compound; space group; case; method; result
N1 Ti1; Fm-3m; fluorine trapped by the nitrogen vacancy, F with 6 Ti and 12 N neighbors; DFT-r2SCAN; "minimum F-Ti distance 2.31 Å; minimum F-N distance 2.98 Å; distance from F to the nearest ideal N lattice site (vacant) 0.00 Å"
Si2 Ti1; Fddd; migration of the fluorine interstitial, with a the shortest axis and c the longest, at the highest saddle for diffusion within the (010) plane, F next to 2 Ti and 2 Si, host Si displaced off the lattice sites; DFT-r2SCAN; "minimum F-Ti distance 1.96 Å; minimum F-Si distance 2.05 Å; distance from F to the nearest ideal Si lattice site (vacant) 1.55 Å; site-to-site distance d for the F jump 1.56 Å"